Computed values

Within HSE06 on r2SCAN geometries, a Zn atom (bonded to 4 O; 3.89 Å from the defect) at an O vacancy holding one H (charge +1; as H on metal; the missing O was bonded to 2 In, 1 Ga and 1 Zn; nearest metals Ga at 1.8 Å, In at 2.2 Å, In at 2.3 Å, Zn at 2.4 Å and In at 3.6 Å) in a-InGaZnO$_4$ model prepared by cooling at 270 K/ps (remark: such values missed their lab check; a learned potential made the glass) is found to have a ⁶⁷Zn quadrupolar coupling constant C_Q of 27.7 MHz.